PBEsol run on diffusion of the pair of substitutional Ti and a vacancy on Ni sites along the Σ7 (321)[-111] symmetric tilt grain boundary in CsCl-type NiAl (remark: not checked against measurements) finished: segregation energy of the defect from the NiAl lattice interior (negative = trapped at the boundary) = -1.11 eV